Computed values

clean Pt(111) vs. amorphous SiO2 with 4.1 OH/nm², initial uptake of bis(cyclopentadienyl)dihydridomolybdenum with no inhibitor, partial pressure of the precursor: 10 Pa / transition-state theory on optB88-vdW//r2SCAN+rVV10 (no better than guessing on published processes) (remark: r2SCAN+rVV10 missed its lab check on sticking probabilities; first steps on ideal surfaces, not a film's selectivity; one patch of a glass that a learned potential made; the limits are for a further step that takes 1 s or no time; the slab has a lower form; this approach missed its lab check on selectivity; uptake on Pt(111) may be too high; uptake on SiO2 may be too high) / lower limit of log10 of the uptake rate on Pt(111) over that on SiO2 (150 °C): 0.0 / lower limit of log10 of the uptake rate on Pt(111) over that on SiO2 (250 °C): 1.1 / upper limit of log10 of the uptake rate on Pt(111) over that on SiO2 (150 °C): 2.9 / upper limit of log10 of the uptake rate on Pt(111) over that on SiO2 (250 °C): 3.2